As2Ga5InP4 (space group No. 1); PET-OMat-S (machine-learned potential); heat of formation: -0.35 eV per atom
Ca4Ge3HfO12 (space group No. 2); HLE17; calculated minimum vertical band gap: 3.465 eV
B3GaN3P (space group No. 160); r2SCAN meta-GGA; volume per atom: 8.7 Å3/atom
CaTlO6Br (space group P312); GAM; average electron effective mass: 0.42 m0
Au5Pt (space group No. 65), biaxially strained by -3.6% in the (100) plane, cell otherwise fixed; r2SCAN meta-GGA (remark: without LO-TO splitting); ω_max(Γ): 187 1/cm
AlCr2Fe (space group No. 47); LDA (VWN); electronic density of states near the Fermi level (within about 0.4 eV): 1.129 states/eV per atom; maximum local spin moment: 0.001 Bohr magnetons
CaF6W (space group No. 225); MS-PBEl (remark: doubtful: the average over energy may be far from the value at the Fermi level itself, and can even change the other way); electronic density of states near the Fermi level (within about 0.2 eV): 1.922 states/eV per atom
NaGeCl3 (space group R3c), +2.25% biaxial strain in the (0001) plane, other dimensions held; r2SCAN+D3(BJ)-ATM; calculated electronic band gap: 4.22 eV